First-principles data

At the harmonic transition-state theory on rev-vdW-DF2 level, the reaction Ru(tmm)(CO)3* + O* → Ru(tmm)(CO)2* + CO2* on Ru(0001) precovered with 10.1 O per nm² (1.59 nm² cell, tmm: trimethylenemethane) (remark: this method missed its lab check on clean surfaces' barriers; the barrier may be far too high, as the path may not begin at the reactant's lowest pose; the barrier may be too low, as DFT didn't follow the whole path; DFT didn't follow the whole path; may be too fast, as any rise to the separated fragments isn't counted) shows a base-10 logarithm of the per-site forward rate constant in s⁻¹ at 200 °C and unit coverages of -5.7, a base-10 logarithm of the per-site forward rate constant in s⁻¹ at 300 °C and unit coverages of -2.4 and a base-10 logarithm of the per-site forward rate constant in s⁻¹ at 400 °C and unit coverages of -0.1.